Calculated properties

An ultrathin sheet of ordered Hf0.75Ti0.25S2 (biaxial strain ε_∥ = +1.5%) was studied in DFT-PBEsol, where its energy relative to the unstrained cell equals 4.862 meV/atom and its mean in-plane stress, positive in tension equals 1.387 N/m.
ZnGa2Se4 (space group Fd-3m) (-1.5% strain applied along the [110] axis) was studied in DFT-r2SCAN, where its energy relative to the unstrained cell equals 1.304 meV/atom and its uniaxial stress, positive in tension equals -1.245 GPa.
Within MEAM (force field), Fe3Ni7 (space group C2/m) (+3% (001) biaxial strain) is found to have an energy relative to the unstrained cell of 19.11 meV/atom and a mean in-plane stress, positive in tension of 8.715 GPa.
A sheet of CdBr2 (+1% uniaxial strain in its plane, at right angles to a shortest lattice vector) was studied in DFT-r2SCAN, where its energy relative to the unstrained cell equals 0.250 meV/atom and its uniaxial stress, positive in tension equals 0.259 N/m.
Within DFT-r2SCAN, CdZn4Se4Te (space group R3m) (-1% (0001) biaxial strain) is found to have an energy relative to the unstrained cell of 1.830 meV/atom and a mean in-plane stress, positive in tension of -1.116 GPa.
L12 CoPt3 (+1% (110) biaxial strain) was studied in PET-OMat-S (machine-learned potential), where its energy relative to the unstrained cell equals 3.146 meV/atom and its mean in-plane stress, positive in tension equals 3.434 GPa.
Within DFT-r2SCAN, high-temperature hexagonal BaAl2O4 (+1.2% strain applied along the [0001] axis) is found to have an energy relative to the unstrained cell of 1.219 meV/atom and a uniaxial stress, positive in tension of 2.422 GPa.
Within DFT-r2SCAN, Mg3ZnPb2S4Se2 (space group P1) (+1.5% (001) biaxial strain) is found to have an energy relative to the unstrained cell of 1.898 meV/atom and a mean in-plane stress, positive in tension of 0.816 GPa.
Within DFT-PBEsol, stannite Cu2CdSnS4 (space group I-42m) (-1% strain applied along the [100] axis) is found to have an energy relative to the unstrained cell of 0.286 meV/atom and a uniaxial stress, positive in tension of -0.393 GPa.
Within SevenNet-l3i5 (machine-learned potential), RuGa2 (space group Fddd) (+0.5% (001) biaxial strain) is found to have an energy relative to the unstrained cell of 0.547 meV/atom and a mean in-plane stress, positive in tension of 1.195 GPa.
Within PET-OMat-S (machine-learned potential), VSn4 (space group I-42m) (+2% uniaxial strain along [100], other dimensions held) is found to have an energy relative to the unstrained cell of 0.356 meV/atom and a uniaxial stress, positive in tension of 0.952 GPa.
Within EAM (force field), Co5Ni4 (space group I4/mmm) (+2.25% shear strain between [001] and [110]) is found to have an energy relative to the unstrained cell of 1.590 meV/atom and a shear stress of 1.880 GPa.
TiSn3S8 (space group R-3m) (+2% biaxial strain in the (11-20) plane, other dimensions held) was studied in DFT-r2SCAN, where its energy relative to the unstrained cell equals 5.803 meV/atom and its mean in-plane stress, positive in tension equals 2.093 GPa.
Within PET-OMAD-S (machine-learned potential), Pt2Mo-type VNi2 (+2.4% (001) biaxial strain) is found to have an energy relative to the unstrained cell of 15.49 meV/atom and a mean in-plane stress, positive in tension of 9.038 GPa.
Within PET-OMat-S (machine-learned potential), Ti4RuCo4Ni (space group P4/mmm) (-0.75% (001) biaxial strain) is found to have an energy relative to the unstrained cell of 1.526 meV/atom and a mean in-plane stress, positive in tension of -2.524 GPa.
AlGa2N3 (space group Cmc2_1) (-3% strain applied along the [001] axis) was studied in PET-OMAD-S (machine-learned potential), where its energy relative to the unstrained cell equals 10.31 meV/atom and its uniaxial stress, positive in tension equals -9.709 GPa.